r²SCAN+D3(BJ) run on brownmillerite Ba2In2O5 finished: electron effective mass m* = 0.27 m_e
r²SCAN+rVV10 run on C12H12N2S2 in P-1, at 3 GPa finished: electron effective mass m* = 1.02 m_e
mTASK run on Al7As4Sb3 in R3, +2.4% uniaxial strain along [0001], other dimensions held finished: electron effective mass m* = 0.32 m_e
DFT (LDA) run on C5H3Cl2HgI2P in C2/c (remark: doubtful) finished: electron effective mass m* = 1.18 m_e
DFT-PBEsol run on Hf2FePtSb2 in I-42d, +2.4% biaxial strain in the (001) plane (remark: doubtful: two programs disagree under PBEsol) finished: electron effective mass m* = 1.01 m_e
r²SCAN+rVV10 run on C5FeO5 in C2/c finished: electron effective mass m* = 3.72 m_e
DFT-r2SCAN run on InGaAl5Sb7 in R3m finished: electron effective mass m* = 0.09 m_e
DFT-r2SCAN run on Li2MoSe4 in Fd-3m finished: electron effective mass m* = 0.50 m_e
DFT-r2SCAN run on Rb2HgSnSe4 in I-42m, on the lattice of K2HgSnSe4 finished: electron effective mass m* = 0.38 m_e
DFT (LDA) run on CH2ClI in Pna21, +1% biaxial strain in the (001) plane, other dimensions held finished: electron effective mass m* = 1.67 m_e
HSE12 run on CsRbPdSi2 in P3m1 finished: electron effective mass m* = 0.38 m_e
DFT (LDA) run on rhombohedral Bi2Te3 in R-3m, +2.4% uniaxial strain along [0001] (remark: doubtful: the gap is so narrow that the bands may be inverted) finished: electron effective mass m* = 0.08 m_e; vs observed: unstrained Bi2Te3 (tetradymite, R-3m): electron mass = 0.58 m_e (density-of-states)